DFT results

[r²SCAN+rVV10] Ba(PF6)2 (P1, No. 1): mean electron mass = 0.74 m_e
[DFT-r2SCAN] VMnFe6 (Pm-3, No. 200): nearest neighbours (Fe–Fe) = 2.30 Å, nearest neighbours (Mn–Fe) = 2.57 Å, nearest neighbours (V–Fe) = 2.58 Å
[DFT-r2SCAN] La2Zn3Sn6 (Cmcm), 119Sn Mössbauer spectrum: mean isomer shift against CaSnO3 or SnO2 = 2.07 mm/s
[DFT-r2SCAN] Ba2PtRhN2 (Pmmm, No. 47): shear modulus = 43.3 GPa, Young's modulus = 114 GPa, Poisson ratio = 0.31, density = 8.00 g/cm³, hydrostatic bulk modulus = 94.9 GPa, universal anisotropy index = 2.0